{"formula": "IGZO (InGaZnO₄)", "sg": "P2/m, #10", "case": "P on the O site, cation-ordered structure, O site coordinated by 3 In + 1 Zn (mean distance 2.12 Å), total magnetic moment 1 μB for q = +6 and 0 μB for q = +5", "xc": "DD-r²SCAN", "remark": "it has rearranged away from the named sites; one charge is never the lowest (negative U); an unsure charge correction", "mass-weighted structural difference ΔQ = (Σ m_i ΔR_i²)^½ between charge states +6 and +5 [amu^½ Å]": 4.13, "largest single-atom relaxation between charge states +6 and +5 [Å]": 0.34}
{"formula": "beta-Si3N4", "sg": "P63/m", "case": "Ge on N's site, on the N site with 3 Si neighbours at a mean 1.73 Å, net spin 1 μB at charge 0 and 0 μB at charge -1, in a metastable form at charge -1", "xc": "HISS", "remark": "one charge is never the lowest (negative U)", "mass-weighted structural difference ΔQ = (Σ m_i ΔR_i²)^½ between charge states 0 and -1 [amu^½ Å]": 0.92, "largest single-atom relaxation between charge states 0 and -1 [Å]": 0.13}
{"formula": "monoclinic HfO2", "sg": "P21/c", "case": "P on O's site, on the O site with 3 Hf neighbours at a mean 2.08 Å, net spin 1 μB at charge 0 and 0 μB at charge -1", "xc": "DFT (r2SCAN)", "remark": "one charge is never the lowest (negative U)", "mass-weighted structural difference ΔQ = (Σ m_i ΔR_i²)^½ between charge states 0 and -1 [amu^½ Å]": 2.14, "largest single-atom relaxation between charge states 0 and -1 [Å]": 0.15}
{"formula": "interstitial H near Si₃N₄-covered polar faces of GaN", "case": "0.0 Å into the amorphous Si3N4 from interface 2, the N face, (000-1), of GaN against Si3N4, bonded to 1 N at charge +1, bonded to 1 N at charge -1", "xc": "hybrid DFT (HSE06)", "remark": "one site in one model; a metastable level; the H stays a proton, with its electrons on the stack's own atoms; this method missed its lab check; includes rebonding", "mass-weighted atomic displacement on charge capture or emission, ΔQ (0/-1) [amu^½ Å]": 7.8}
{"formula": "wurtzite GaN", "sg": "P63mc", "case": "interstitial Ag, net spin 1 μB at charge +2 and 0 μB at charge +1", "xc": "DD-r²SCAN", "mass-weighted structural difference ΔQ = (Σ m_i ΔR_i²)^½ between charge states +2 and +1 [amu^½ Å]": 2.09, "largest single-atom relaxation between charge states +2 and +1 [Å]": 0.13}
{"formula": "silicon (Si)", "case": "vacancy–O complex (v_{Si}–Oᵢ), total spin moment of 1 μB in the +1 charge state and 0 μB in the 0 charge state", "xc": "hybrid DFT (HSE06)", "mass-weighted structural difference ΔQ = (Σ m_i ΔR_i²)^½ between charge states +1 and 0 [amu^½ Å]": 5.68, "largest single-atom relaxation between charge states +1 and 0 [Å]": 0.68}
{"formula": "4H-silicon carbide", "sg": "P6₃mc, #186", "case": "B on the C site, at a cubic (k) C lattice site, total spin moment 1 μB in the 0 charge state and 0 μB in the -1 charge state", "xc": "DFT (r2SCAN)", "mass-weighted structural difference ΔQ = (Σ m_i ΔR_i²)^½ between charge states 0 and -1 [amu^½ Å]": 0.69, "largest single-atom relaxation between charge states 0 and -1 [Å]": 0.06}
{"formula": "monoclinic gallium oxide", "case": "missing Ga atom, Ga site surrounded by 4 O atoms averaging 1.84 Å away, m_tot(q = -1) = 2 μB, m_tot(q = -2) = 1 μB, q = -1 not in its ground-state configuration", "xc": "hybrid DFT (HSE06)", "remark": "one charge is never the lowest (negative U)", "mass-weighted structural difference ΔQ = (Σ m_i ΔR_i²)^½ between charge states -1 and -2 [amu^½ Å]": 2.46, "largest single-atom relaxation between charge states -1 and -2 [Å]": 0.14}